DFT results

Formula	Theory	Remark	ΔE_diss(0 K) [eV]
gas-phase GaCl2(NSi2H6) fragmentation yielding GaCl2 and NSi2H6	CCSD(T)//ωB97X-D3(BJ)	not checked against measurements	4.11